According to DFT (PBEsol), a 2D slab of InGa₅S₆ (remark: doubtful) has an E_vac − E_VBM of 6.31 eV.